Q: What does r2SCANh give for GdSc23Te12Se24 [Pmm2]?
A: The energy gap at the r²SCANh level is 1.43 eV.

Q: What does r2SCANh give for Sr7GdMn8Se8O48 [P1]?
A: The energy gap at the r²SCANh level is 1.56 eV.